compound	space group	functional	remark	result
HfAuZn2	F-43m	DFT-PBEsol	-	average DOS within approximately ±0.2 eV of the Fermi level 0.332 states/eV per atom; mean carrier speed at the Fermi energy 7.023 10⁵ m/s; direction-averaged Drude plasma frequency 5.447 eV; directionally averaged resistivity–mean free path product 12.90 10⁻¹⁶ Ω m²
AgPt5	P4/mmm	r²SCAN+SOC	-	average DOS within approximately ±0.2 eV of the Fermi level 1.243 states/eV per atom
TiTaMoAl	F-43m	DFT-PBEsol	doubtful: the average over energy may be far from the value at the Fermi level itself, and can even change the other way	average DOS within approximately ±0.2 eV of the Fermi level 0.363 states/eV per atom
Hf2PdH2	I4/mmm	DFT (LDA)	-	average DOS within approximately ±0.2 eV of the Fermi level 0.573 states/eV per atom